crystal & symmetry & theory & E_coh per atom [eV atom⁻¹] \\
\hline
B2C2Ca & I4/mcm & AFQMC & 6.159 \\